DFT results

Formula, Space group, Functional, Remark, Result, experimental value
NbBO4, I41/a, HSE06 hybrid DFT, -, calculated minimum vertical gap between the valence and conduction bands 4.11 eV, -
monoclinic K2Si2O5·10H2O, "C2, no. 5", HSE06 hybrid DFT, -, calculated minimum vertical gap between the valence and conduction bands 6.68 eV, -
rhombohedral Ca2Fe6O11, "R-3m, no. 166", HSE06 hybrid DFT, -, calculated minimum vertical gap between the valence and conduction bands 4.13 eV; mass density 3.50 g/cm³; formation energy with respect to competing phases 72 meV per atom, -
tetragonal SrY2S2F4, "I4/mmm, no. 139", HSE06 hybrid DFT, -, calculated minimum vertical gap between the valence and conduction bands 2.74 eV; bandgap calculated with spin–orbit coupling (SOC) 2.70 eV, -
triclinic K8MnGa4Al3O16(OH)4, "P1, no. 1", HSE06 hybrid DFT, -, calculated minimum vertical gap between the valence and conduction bands 1.99 eV; bandgap calculated with spin–orbit coupling (SOC) 1.99 eV, -
ScZr3N5, P-1, r2SCAN meta-GGA, -, calculated minimum vertical gap between the valence and conduction bands 0.33 eV, -
γ-In2Se3, -, r2SCANh, -, calculated minimum vertical gap between the valence and conduction bands 2.11 eV; bandgap calculated with spin–orbit coupling (SOC) 2.02 eV; mass density 5.21 g/cm³; formation energy with respect to competing phases -23 meV per atom, band gap 1.81 eV (γ); In2Se3 (hexagonal): density 5.8 g/cm³ (298 K)
monoclinic Cu2TiO3, "C2/m, no. 12", r2SCANh, -, calculated minimum vertical gap between the valence and conduction bands 1.63 eV; mass density 5.39 g/cm³; formation energy with respect to competing phases 65 meV per atom, -
NdS2, P21/c, HSE06 hybrid DFT, 4f levels left out, calculated minimum vertical gap between the valence and conduction bands 1.68 eV, -
triclinic CoMn2WO6, "P-1, no. 2", r2SCAN+U, -, calculated minimum vertical gap between the valence and conduction bands 2.16 eV, -
orthorhombic Sr15Ti6Tc4O35, "Immm, no. 71", HSE06 hybrid DFT, -, calculated minimum vertical gap between the valence and conduction bands 2.39 eV, -
monoclinic LaY2GaO6, "P21, no. 4", r2SCAN meta-GGA, -, calculated minimum vertical gap between the valence and conduction bands 5.11 eV, -